First-principles data

TiRu2Pt [P4/mmm] by PET-OMat-S (machine-learned potential) => lowest optical-branch frequency at the BZ center (negative for an imaginary mode) 108.5 cm⁻¹
V3Ru2 [P4/mmm] by SevenNet-0 (machine-learned potential) => Hill shear modulus 57.27 GPa, isotropic Young's modulus in the Voigt–Reuss–Hill (VRH) scheme 158.3 GPa, elastic constant C11 304.5 GPa, elastic constant C12 195.3 GPa, elastic constant C13 191.7 GPa, elastic constant C33 257.4 GPa